First-principles data

FeRuBi<sub>2</sub>O<sub>6</sub> (space group R3) by WC -> N(E) within ~0.2 eV of E<sub>F</sub> 0.621 states/eV per atom, spin polarisation of the electronic states near the Fermi level 43.42 %, maximum atom-resolved spin moment 3.458 μ_B
MoWO<sub>6</sub> (space group Amm2), (001) in-plane biaxial strain of +2%, no out-of-plane cell relaxation by revPBE -> strain energy 11.28 meV per atom, mean biaxial stress (tension positive) 5.784 GPa